At the SevenNet-0 (machine-learned potential) level, In3Ga2P3As2 (R3m) (pressurized to 4 GPa) shows a softest optical mode frequency at q = 0 (negative if unstable) of 32.55 cm-1.
At the MACE-MPA-0+D3(BJ) (machine-learned potential) level, 2H-GaS shows a softest optical mode frequency at q = 0 (negative if unstable) of 24.69 cm-1.
According to rev-vdW-DF2, cinnabar (HgS) (P3221) has a softest optical mode frequency at q = 0 (negative if unstable) of 32.64 cm-1.
According to PET-OMat-S (machine-learned potential), ErSbO4 (I-4m2) has a softest optical mode frequency at q = 0 (negative if unstable) of 130.1 cm-1.
At the Tersoff (force field) level, Ge3Si (P63mc) shows a softest optical mode frequency at q = 0 (negative if unstable) of 73.74 cm-1.
At the MACE-MPA-0 (machine-learned potential) level, Sn2GeSiO8 (Cmm2) (+3% equibiaxial strain in (010), other strain components zero) shows a softest optical mode frequency at q = 0 (negative if unstable) of 84.00 cm-1.
According to PBEsol, Pb2SnTiO6 (I4mm) has a softest optical mode frequency at q = 0 (negative if unstable) of -70.28 cm-1, an average high-frequency dielectric constant of 6.838, a static refractive index n(0) averaged over directions of 2.615 and a ne − no of -0.036.
According to PET-OMat-S (machine-learned potential), Cr4AlPbC2 (P-6m2) has a softest optical mode frequency at q = 0 (negative if unstable) of 57.86 cm-1.
At the PET-MAD-S 1.6 (machine-learned potential) level, Ti2V2Si3Ge (Pmm2) shows a softest optical mode frequency at q = 0 (negative if unstable) of 106.8 cm-1.
At the PET-OMAD-S (machine-learned potential) level, MgAg6Cl8 (Fm-3m) shows a softest optical mode frequency at q = 0 (negative if unstable) of 28.24 cm-1.
According to PBE, GaAl2NAs2 (P3m1) has a softest optical mode frequency at q = 0 (negative if unstable) of 59.45 cm-1.
At the LDA level, PbTiO3 (lead titanium oxide) (Pm-3m) shows a softest optical mode frequency at q = 0 (negative if unstable) of -131.7 cm-1.
According to r²SCAN, delafossite CuInO2 (R-3m) (+0.75% isotropic strain within the (0001) plane) has a softest optical mode frequency at q = 0 (negative if unstable) of 127.5 cm-1.
At the PBE level, La4N2Se3 (Pnnm) shows a softest optical mode frequency at q = 0 (negative if unstable) of 34.04 cm-1.
According to PBEsol, LaSc2S4Cl (P4/mmm) has a softest optical mode frequency at q = 0 (negative if unstable) of 41.82 cm-1.
At the LDA level, ordered Sc0.75In0.25N (Pm-3m) shows a softest optical mode frequency at q = 0 (negative if unstable) of 161.0 cm-1.